CdGeAs2 in Fdd2, No. 43
functional: r2SCAN
lattice constant a: 8.465 Å
b-axis length: 8.472 Å
c: 11.29 Å
ρ_calc: 5.495 g/cm³
avg. NN distance r_NN: 2.497 Å
mean separation ⟨d⟩ between germanium and its 4 closest neighbors: 2.446 Å
experiment: CdGeAs2 (chalcopyrite, I-42d): density 5.6 g/cm³ (298 K, crystalline)

IrPtSi4 in Fddd, Sb substituting for Si, 1 in 16
functional: BLYP
remark: doubtful: it includes the strain energy of another functional's geometry
substitution energy: 1.15 eV

CuIn2AsTe2 in I-4m2, No. 119, (100) slab, 8.7 Å film
functional: HSE06
conduction band minimum below the vacuum level: 3.97 eV

La6AgIn5, (010) thin film, about 8 Å thick ({110} on the underlying cubic axes), with Ga for the outermost In
functional: r2SCAN
WF: 3.29 eV

MgHf2C in R-3m, No. 166, (11-20) slab, 9.8 Å film
functional: r²SCAN+SOC
WF: 3.37 eV

K2TlCl3 in Immm, No. 71
functional: rVV10+SOC
remark: doubtful
conduction-band effective mass: 0.74 m_0

Al2Se2Te in Immm, No. 71
functional: r2SCAN
volume: 24.0 A^3/atom

Ba2Au2Sn in Immm, (010) surface, 6.4 Å film
functional: HSE06
conduction band minimum below the vacuum level: 2.56 eV

Ti4TaW13 in Cm, No. 8, far pair
functional: r2SCAN
density of states N(E) averaged over approximately E_F ± 0.4 eV: 0.749 states/eV per atom

SiSn in Pmna, No. 53, (100) slab, 8.3 Å film, hydrogen-capped
functional: r2SCAN
E_vac − E_VBM: 4.70 eV

TaW5Mo6 in Immm, No. 71
functional: optB88-vdW
density of states N(E) averaged over approximately E_F ± 0.4 eV: 0.502 states/eV per atom

Ti5CuAl4 in P4/mmm, No. 123, (101) slab, 8.3 Å film
functional: PBEsol
density of states N(E) averaged over approximately E_F ± 0.2 eV: 1.129 states/eV per atom